Calculated properties

Compound & Symmetry & System & Method & Remark & Result \\
\hline
zincblende GaP & - & phosphorus-on-gallium antisite defect (P$_{Ga}$), M$_{tot}$ = 0 μ_B at q = 0, M$_{tot}$ = 1 μ_B at q = -1 & HISS & such values missed their lab check & PL FWHM (0 K, hole capture, initial charge -1) 0.23 eV \\
NbSi$_2$ & P6$_2$22, #180 & lanthanum atom occupying a silicon lattice site (La$_{Si}$) & PBEsol on r2SCAN geometries & not checked against measurements & dissolution energy of La with elemental bulk La and Si as reference states 4.39 eV \\
pristine GaN(10$\bar{1}$0) & - & band of the antisymmetric C-H stretch of CH3 bonded to Si (the highest in wavenumber of 3 such; 2 modes per cell) at the reacting site after the step SiMe3(NMe2) → SiMe3* + NMe2*, 1.0 nm² supercell & DFT (PBEsol) & the product may have lower forms & average length of the bonds undergoing the stretching vibration 1.100 Å \\
interstitial oxygen in amorphous InGaZnO$_4$ quenched at 270 K/ps & - & at a site where it rests at charge 0 as a peroxide ion, with O bonded to Zn at 2.00 Å, In at 2.09 Å, and O bonded to In at 2.12 Å, Zn at 2.27 Å, Zn at 2.32 Å & DD-PBE0 & a learned potential made the glass; not checked against measurements, and a related check on crystals missed; a single hole may be bound too weakly; one site in one model; includes a lasting rearrangement of the glass & E$_c$ − ε(2−/−) 1.68 eV; ε(2−/−) − E$_v$ 1.56 eV \\